rhombohedral Pd3Cu2In2 [#166] | HSE | theoretical band gap Eg: 0.0 eV
MoOs3 [Pmmn], +1.5% biaxial strain in the (100) plane, other dimensions held | r2SCAN+SOC | theoretical band gap Eg: 0.0 eV
tetragonal La2TiZnAs2O2 [#115], on the lattice of La2TiZnSb2O2 | GAM | theoretical band gap Eg: 0.0 eV
Sc4PdPtAl2 [Pmm2] | r2SCAN-L | theoretical band gap Eg: 0.0 eV